First-principles data

crystal & symmetry & system & theory & volume [Å³ per atom] \\
\hline
Hg$_{2}$Ge$_{2}$PAs$_{3}$ & C2 & C2 order with 42% unlike pairs & PBEsol & 24.4 \\
titanium tantalum niobium sulfide (TiTa$_{2}$NbS$_{8}$) & P2/m & - & r2SCAN+D3(BJ) & 19.3 \\
intermetallic Ir$_{3}$CuAl$_{3}$ & R3m & -3.6% biaxial strain in the (10-10) plane & MACE-MPA-0 (machine-learned potential) & 13.8 \\
Tl2CdSiS4 & I-42m & - & MACE-MPA-0 (machine-learned potential) & 26.1 \\